Calculated properties

formula; system; functional; remark; number of contacts per unit area between film N and electrode Si atoms [per nm²]; minimum distance between N in the film and Si in the electrode [Å]; mean contact distance between the film's nitrogen and the electrode's silicon atoms [Å]; number of contacts per unit area between film B and electrode Si atoms [per nm²]; minimum distance between B in the film and Si in the electrode [Å]; mean contact distance between the film's boron and the electrode's silicon atoms [Å]
wurtzite-phase Al0.86B0.14N (0001) layer between two grounded Si-terminated NiSi2 (111) contacts; 8 cation planes thick, ordered alloy with zigzag chains of the rarer cation, fluorite-type NiSi2 strained to fit the film, abrupt single-domain model, at the interface that the polarization points away from; r2SCAN+rVV10; "not checked against measurements; the electrode is strained by up to 5.8%; an electrode reconstructed"; 12.6; 1.85; 1.91; 1.8; 2.14; 2.14